Computed values

Compound, Symmetry, Functional, Remark, Mean electron mass [electron masses]
GaInLi2Te4, #82, DFT-r2SCAN, -, 0.27
H6Rb3Rh, #225, DFT-r2SCAN, -, 0.55
HIrSSe, #160, MS-PBEl, -, 0.49
wolframite-type magnesium molybdate, -, DFT-r2SCAN, -, 1.81
Be4MgS2Se3, #160, DFT-r2SCAN, -, 0.39
Al2In3N8Sc3, #10, r2SCAN+D3(BJ), -, 0.86
CsLiS, #166, TASK, -, 0.72
Y2In2GaN5, R-3m, TPSS, -, 0.14
Sn3S2Se4, P3m1, optB88-vdW, -, 0.35
MgTiO3, Cmcm, DFT-PBEsol, -, 1.10
ordered Mg0.75Hg0.25O, #156, DFT-PBEsol, doubtful: the gap is so narrow that the bands may be inverted, 0.19
Ba2GeO6Si, #4, DFT-HSE06, -, 0.43
BrIIn2S2, #8, DFT (LDA), -, 0.19
AsCa2F, #59, DFT-r2SCAN, -, 0.32
Sr2Ca2Mg2SbAsP2, Cm, DFT-r2SCAN, -, 0.35
AgBiF4, #123, DFT-PBEsol, -, 0.48